First-principles data

uncovered (110) face of molybdenum, Br atom (bonded to Ti, and to 3 Mo of the surface; one of 2 alike) of intact adsorbed TiBr4, surface concentration Γ = 0.89 nm⁻²; PBEsol ΔSCF on r2SCAN+rVV10 geometries (remark: its lab check passed, but had no case like this; partly dissociated, with a bond stretched by over 18%; at best metastable, as a reacted form is lower); core-level Br 3d5/2 binding energy (from the Fermi level, calibrated to one measured line) 69.95 eV
Ge(100)-(2×1), with one OH and one H on each dimer, and every OH on the same side of the row, Br atom (no bond to the surface; accepting 2 H bonds from O) of reacted HBr (split into Br (with no bond to the surface) and H (on O)), coverage 0.78 per nm²; r2SCAN ΔSCF on r2SCAN+rVV10 geometries (remark: its lab check passed, but had no case like this; other products may be lower); core-level Br 3d5/2 binding energy (from the vacuum level of the adsorbate-free surface, calibrated to one measured line) 72.41 eV